PtK2Te2 in Immm, positive charge carriers (holes)
functional: r2SCAN + SOC
remark: The undoped crystal's own electrons and holes change the coefficient by 10 μV/K or more up to 10¹⁹ per cm³ at 900 K, and the second set's often at heavier doping and lower temperature too. Those values, of which some even have their sign reversed, hang on the gap, and on giving electrons and holes the same relaxation time. r2SCAN usually makes a gap too narrow. HSE06 gives these bands a gap of 1.39 eV
thermoelectric power (TEP) at 900 K with doping of 1e+18 per cubic centimetre: -108 μV/K
thermoelectric power (TEP) at 900 K with doping of 1e+19 per cubic centimetre: 564 μV/K
thermoelectric power (TEP) at 900 K with doping of 1e+20 per cubic centimetre: 418 μV/K
thermoelectric power (TEP) at 900 K with doping of 1e+21 per cubic centimetre: 220 μV/K

molybdenum ditelluride in P-6m2, electrons as charge carriers
functional: r2SCAN + SOC
remark: The undoped crystal's own electrons and holes change the coefficient by 10 μV/K or more up to 10¹⁹ per cm³ at 900 K, and the second set's often at heavier doping and lower temperature too. Those values hang on the gap, and on giving electrons and holes the same relaxation time. r2SCAN usually makes a gap too narrow. HSE06 gives these bands a gap of 1.17 eV
thermoelectric power (TEP) at 900 K with doping of 1e+18 per cubic centimetre: -369 μV/K
thermoelectric power (TEP) at 900 K with doping of 1e+19 per cubic centimetre: -544 μV/K
thermoelectric power (TEP) at 900 K with doping of 1e+20 per cubic centimetre: -364 μV/K
thermoelectric power (TEP) at 900 K with doping of 1e+21 per cubic centimetre: -178 μV/K

Na3AgO2 in Ibam, electrons
functional: HSE06 + SOC
thermoelectric power (TEP) at 900 K with doping of 1e+18 per cubic centimetre: -583 μV/K
thermoelectric power (TEP) at 900 K with doping of 1e+19 per cubic centimetre: -386 μV/K
thermoelectric power (TEP) at 900 K with doping of 1e+20 per cubic centimetre: -197 μV/K

LiH2AsO4 in Pna21, electrons
functional: HSE06 + SOC
thermoelectric power (TEP) at 900 K with doping of 1e+18 per cubic centimetre: -565 μV/K
thermoelectric power (TEP) at 900 K with doping of 1e+19 per cubic centimetre: -368 μV/K
thermoelectric power (TEP) at 900 K with doping of 1e+20 per cubic centimetre: -182 μV/K

chalcopyrite-type zinc tin antimonide, electrons as charge carriers
functional: r2SCAN + SOC
remark: The undoped crystal's own electrons and holes change the coefficient by 10 μV/K or more up to 10¹⁹ per cm³ at 600 K and up to 10¹⁹ at 900 K, and the second set's often at heavier doping and lower temperature too. Those values hang on the gap, and on giving electrons and holes the same relaxation time. r2SCAN usually makes a gap too narrow
thermoelectric power (TEP) at 900 K with doping of 1e+18 per cubic centimetre: -117 μV/K
thermoelectric power (TEP) at 900 K with doping of 1e+19 per cubic centimetre: -183 μV/K
thermoelectric power (TEP) at 900 K with doping of 1e+20 per cubic centimetre: -201 μV/K

HP3-silicon disulfide, positive charge carriers (holes)
functional: r2SCAN + SOC
thermoelectric power (TEP) at 900 K with doping of 1e+18 per cubic centimetre: 816 μV/K
thermoelectric power (TEP) at 900 K with doping of 1e+19 per cubic centimetre: 618 μV/K
thermoelectric power (TEP) at 900 K with doping of 1e+20 per cubic centimetre: 420 μV/K
thermoelectric power (TEP) at 900 K with doping of 1e+21 per cubic centimetre: 231 μV/K

γ-palladium(II) chloride in P2_1/c, electrons as charge carriers
functional: r2SCAN + SOC
remark: The undoped crystal's own electrons and holes change the coefficient by 10 μV/K or more up to 10¹⁹ per cm³ at 900 K, and the second set's often at heavier doping and lower temperature too. Those values hang on the gap, and on giving electrons and holes the same relaxation time. r2SCAN usually makes a gap too narrow. HSE06 gives these bands a gap of 2.08 eV
thermoelectric power (TEP) at 900 K with doping of 1e+18 per cubic centimetre: -352 μV/K
thermoelectric power (TEP) at 900 K with doping of 1e+19 per cubic centimetre: -451 μV/K
thermoelectric power (TEP) at 900 K with doping of 1e+20 per cubic centimetre: -283 μV/K
thermoelectric power (TEP) at 900 K with doping of 1e+21 per cubic centimetre: -119 μV/K

InZnAsSe in R3m, positive charge carriers (holes)
functional: HSE06 + SOC
thermoelectric power (TEP) at 900 K with doping of 1e+18 per cubic centimetre: 568 μV/K
thermoelectric power (TEP) at 900 K with doping of 1e+19 per cubic centimetre: 386 μV/K
thermoelectric power (TEP) at 900 K with doping of 1e+20 per cubic centimetre: 213 μV/K
thermoelectric power (TEP) at 900 K with doping of 1e+21 per cubic centimetre: 90 μV/K